Calculated properties

clean TiN(100) surface, reaction [C6H6N]* + MoOF4 → F* + [C6H6N]MoOF3* at a full inhibitor layer of aniline (bound by aniline → C6H6N* + ½ H2; 4.5 per nm²), simulation cell cross-section 1.78 nm²
functional: rev-vdW-DF2//r2SCAN+rVV10
remark: not checked against measurements; other bonds change too
reaction energy (from the separated reactants to the separated products): 0.27 eV

gold (Fm-3m, no. 225), shear displacement of 1/2[1-10] across the (111) slip plane
functional: PBEsol on r2SCAN geometries
remark: not checked against measurements
unstable stacking fault energy (relaxed only along the normal): 290 mJ/m²

gas-phase silylation reaction AlH(CH3)2 + SiH4 → Al(SiH3)(CH3)2 + H2
functional: r2SCAN-D4//ωB97X-D3(BJ)
remark: not checked against measurements
activation enthalpy at 298 K (from separated reactants, singlet path): 74.2 kJ/mol

benzaldehyde adsorbed on hydroxylated α-Al2O3(0001), with 15.3 bridging OH per nm², not dissociated, surface concentration 0.73E14 cm-2
functional: r2SCAN+rVV10
deformation energy of the surface: 0.08 eV
deformation energy of the adsorbate: 0.01 eV
interaction energy of the deformed adsorbate and surface: -0.95 eV
nonlocal dispersion term of the adsorption energy: -0.43 eV